Simulation summary

At the HISS level, a neutral Zr-on-Pb antisite in Zr2PbC (P63/mmc) (32-atom cell) shows a N(E) within ~0.4 eV of E_F of 0.393 states/eV per atom.
At the hybrid DFT (HSE06) level, lead at the germanium position (PbGe) (site 2 of 2) in orthorhombic Au1 Ge3 Sr2 (Fmmm) (1 in 12) shows a N(E) within ~0.4 eV of E_F of 0.180 states/eV per atom.
At the DFT (PBEsol) level, hexagonal B3 Os2 (P63/mmc) shows a N(E) within ~0.4 eV of E_F of 0.184 states/eV per atom.
According to rev-vdW-DF2, selenium at the sulfur position (SeS) (site 2 of 6) in trigonal ordered HfS1.2Te0.8 (P3m1) (1 in 18) (remark: doubtful: the average over energy may be far from the value at the Fermi level itself, and can even change the other way) has a N(E) within ~0.4 eV of E_F of 0.276 states/eV per atom.
According to hybrid DFT (HSE06), tetragonal B2 Hf3 (P4/mbm) has a N(E) within ~0.4 eV of E_F of 0.676 states/eV per atom.
According to SCAN+rVV10, ScHf3N4 (Pm-3m) has a N(E) within ~0.4 eV of E_F of 0.265 states/eV per atom.
At the vdW-DF-cx level, potassium at the barium position (KBa) in tetragonal Al7 Ba2 Zn1 (P-4m2) (1 in 8) shows a N(E) within ~0.4 eV of E_F of 0.320 states/eV per atom.
At the hybrid DFT (HSE06) level, a neutral Zn vacancy (next to 4 Hf and 4 Zn) in HfPdZn2 (F-43m) (32-atom cell) shows a N(E) within ~0.4 eV of E_F of 0.352 states/eV per atom.
At the HSE06+D3(BJ) level, neutral selenium on the tellurium site (SeTe) (site 1 of 2) in trigonal ordered HfS0.25Se1.25Te0.5 (P3m1) (36-atom cell) shows a N(E) within ~0.4 eV of E_F of 0.095 states/eV per atom.
According to hybrid DFT (HSE06), a neutral vacant cobalt site (VCo) in trigonal Co2 Hf3 Zn3 (P31m) (24-atom cell) has a N(E) within ~0.4 eV of E_F of 0.492 states/eV per atom.
At the HSEsol level, Ca substituting for Ba (site 2 of 2) in Ba3ScNb2O9 (P-3m1) (1 in 6) shows a N(E) within ~0.4 eV of E_F of 0.191 states/eV per atom.
According to DFT-LDA, a neutral Se-on-Sb antisite (site 2 of 2) in Sc5Sb4Se (Immm) (30-atom cell) has a N(E) within ~0.4 eV of E_F of 0.371 states/eV per atom.
At the DFT (r2SCAN) level, orthorhombic C1 Hf3 Si1 Ta1 (Aem2) shows a N(E) within ~0.4 eV of E_F of 0.391 states/eV per atom, a Hill-averaged shear modulus G_H of 123.6 GPa, an E_Hill of 301.7 GPa, a Poisson's ratio (Hill) of 0.220, a polycrystalline P-wave velocity of 5.126 km s⁻¹ and a speed of sound (shear waves, polycrystal) of 3.070 km s⁻¹.
According to hybrid DFT (HSE06), Nb substituting for Sc in YScRhNi (F-43m) (1 in 8) has a N(E) within ~0.4 eV of E_F of 0.518 states/eV per atom.
At the WC level, a neutral vacant molybdenum site (Va_Mo) (next to 3 Mo and 11 V) in orthorhombic Mo3 V13 (Amm2) (32-atom cell) shows a N(E) within ~0.4 eV of E_F of 1.350 states/eV per atom.
According to DFT (PBEsol), Mo substituting for Cr in CrCo7 (Fm-3m) (1 in 4) (remark: doubtful) has a N(E) within ~0.4 eV of E_F of 1.308 states/eV per atom, a DOS spin polarization near E_F of -35.01 %, a total spin magnetic moment of the cell of 29.69 Bohr magnetons and a highest spin magnetic moment among all atomic sites of 1.700 Bohr magnetons.